First-principles data

Task: estimate the rev-vdW-DF2 result for the band of the N-C stretch of CH3 bonded to N (mixed with the skeletal bend at N bonded to two C and Hf; the highest in wavenumber of 3 such; one mode per cell) at the reacting site after the step N-H* + Hf(NEtMe)4 → N-Hf(NEtMe)3* + HNEtMe on β-Si3N4(0001) with 6.0 NH2 and 6.0 NH per nm² (1.5 nm² cell) (remark: the product may have lower forms).
Answer: average length of the bonds undergoing the stretching vibration 1.456 Å

Task: estimate the ωB97M-V//r2SCAN+rVV10 result for 1,3-dimethylimidazol-2-ylidene adsorbed on α-cristobalite SiO2(101) with 4.9 single silanols per nm² (coverage 0.61 per nm², reacted: C5H9N2 (with H from the surface, unbound)) (remark: the same calculation in r2SCAN+rVV10 missed its lab check).
Answer: E_ads for reactive adsorption from the gas phase (negative if exothermic) -1.68 eV

Task: estimate the r2SCAN+rVV10 with HSE06 band edges result for an Oᵢ center in GeAsSe in Pnna (remark: a lower state may be missing; such peaks were too low in GaN).
Answer: PL band maximum ħω_max for radiative capture of a VBM hole in charge state -2 0.86 eV

Task: estimate the HSE06 on r2SCAN geometries result for an O atom (bonded to 2 In and 1 Ga; to 3 In and 1 Ga without the defect; 1.78 Å from the defect) at interstitial H (charge -1; as a hydroxyl; nearest metals In at 2.6 Å, In at 2.6 Å, In at 2.7 Å, Ga at 2.8 Å and In at 2.8 Å) in amorphous In-Ga-Zn-O (In:Ga:Zn = 2:2:1) (remark: such values missed their lab check; a learned potential made the glass; it may ionize in a larger cell; metals trap two of the electrons, and in HSE06 such forms are almost never as stable as charge +1).
Answer: nuclear quadrupole coupling constant C_Q of ¹⁷O 4.20 MHz

Q: What does LAK on r2SCAN geometries give for a Ga atom (bonded to 4 O; 3.78 Å from the defect) at interstitial H (charge -1; as H on metal; nearest metals In at 1.8 Å, Zn at 1.9 Å, Ga at 2.7 Å, In at 2.9 Å and In at 3.3 Å) in amorphous In-Ga-Zn-O (In:Ga:Zn = 3:1:1) (remark: such values missed their lab check; a learned potential made the glass; usually not the lowest form at this charge)?
A: The ⁷¹Ga quadrupolar coupling constant C_Q is -13.3 MHz.

Q: What does transition-state theory on PBE0-D3(BJ) give for the gas-phase reaction TiBr4 + HF → TiFBr3 + HBr (remark: not checked against measurements; the barrier from the reactants' complex may be much higher)?
A: The log10 of the pseudo-first-order rate constant in s⁻¹ at 100 Pa of co-reactant and 200 °C is -0.1, the log10 of the pseudo-first-order rate constant in s⁻¹ at 100 Pa of co-reactant and 300 °C is 0.6 and the log10 of the pseudo-first-order rate constant in s⁻¹ at 100 Pa of co-reactant and 400 °C is 1.1.

Task: estimate the r2SCAN-D4//ωB97X-D3(BJ) result for the gas-phase dissociative electron attachment e⁻ + CoCp(CNMe) → CoCp + CNMe⁻ (as loosely held pieces) (CNMe: methyl isocyanide) (remark: not checked against measurements).
Answer: minimum energy thermochemically required for the reaction at 0 K 2.63 eV

Q: What does scalar-relativistic Hartree-Fock give for an isolated pair of neutral Fe and Ag atoms (lowest electronic state found, head-on collision, by centre-of-mass energy) (remark: not checked against measurements)?
A: The internuclear separation at closest approach for E = 1 eV is 2.149 Å, the internuclear separation at closest approach for E = 3 eV is 1.933 Å, the internuclear separation at closest approach for E = 10 eV is 1.643 Å, the internuclear separation at closest approach for E = 30 eV is 1.376 Å, the internuclear separation at closest approach for E = 100 eV is 1.073 Å and the internuclear separation at closest approach for E = 300 eV is 0.823 Å.

Task: estimate the B2GP-PLYP-D3(BJ)//ωB97X-D3(BJ) result for the appearance of I⁺ from gaseous SnFI under electron impact (co-products: SnF + 2 e⁻) (remark: not checked against measurements).
Answer: minimum energy thermochemically required for the reaction at 0 K 13.12 eV

Q: What does LDA give for tetragonal (P42/nmc) Hf0.5Zr0.5O2 with Si on 18.8% of the cation sites (stress-free, one quasi-random Hf13Zr13Si6O64 cell) (remark: not checked against measurements; the tetragonal cell is distorted, and is tetragonal only on average; the cell is held, and may deform if free)?
A: The direction-averaged optical permittivity is 5.02.

Q: What does HSE06 give for 1T-SnSe₂ (monolayer, free-standing), defect: F adatom (remark: the same atoms are lower as another defect; such sites, shapes and spins missed their lab check)?
A: The spin magnetic moment per supercell, charge state +2 is 1 μ_B, the minimum F–Sn distance for defect charge +2 is 1.92 Å, the vertical height of F above the outermost atomic layer of the monolayer, charge state +2 is 2.35 Å, the Bader net charge on fluorine in charge state +2 is -0.72 e, the spin magnetic moment per supercell, charge state +1 is 0.0 μ_B and the minimum F–Sn distance for defect charge +1 is 1.94 Å.

Task: estimate the harmonic transition-state theory on rev-vdW-DF2 result for the reaction Ru(tmm)(CO)3* + O* → Ru(CO)3* + CH2C(CH2)CH2O* on Ru(0001) (tmm: trimethylenemethane) (remark: this method missed its lab check on barriers; DFT didn't follow the whole path).
Answer: log10 of the forward rate constant in s⁻¹ at 200 °C, per site at unit coverages -5.8, log10 of the forward rate constant in s⁻¹ at 300 °C, per site at unit coverages -2.5, log10 of the forward rate constant in s⁻¹ at 400 °C, per site at unit coverages -0.2 and log10 of the reverse rate constant in s⁻¹ at 300 °C, per site at unit coverages -1.7

Q: What does HSE06 give for oP10-CrB₄ (r2SCAN structure, axes c < a < b)?
A: The areal ballistic conductance for transport normal to the (111) plane is 0.0872 ×10¹⁵ S/m².

Task: estimate the CCSD(T)//ωB97X-D3(BJ) result for the loss of Br⁻ from PtBr₂(CO) on gas-phase electron attachment to leave neutral PtBr(CO) (remark: not checked against measurements).
Answer: minimum energy thermochemically required for the reaction at 0 K -1.07 eV

Task: estimate the r2SCAN result for off-center F_Co in CoSi in P2₁3 (remark: not checked against measurements).
Answer: defect formation energy relative to the lowest-energy F site at the Co-rich limit where a native defect becomes spontaneous 1.44 eV, defect formation energy relative to the lowest-energy F site at the Si-rich limit where a native defect becomes spontaneous 0.00 eV and formation energy relative to the most stable F site, at the midpoint of the chemical potential range 0.00 eV

Task: estimate the r2SCAN on PBEsol geometries result for vacancies created by randomly removing Al atoms in ZrAl₃ in I4/mmm (D023 structure, 12.0 per 100 lattice sites, or 16% of the Al sites) (remark: a cell changed shape, which a film might not allow; not fully relaxed).
Answer: g(EF), electronic density of states per atom at the Fermi level 0.43 states/(eV atom)